Computed values

LaNi2Zn5, (010)-oriented slab, ≈7-Å-thick layer, indices in the ordered crystal's lattice basis by HSE06 => WF 3.8 eV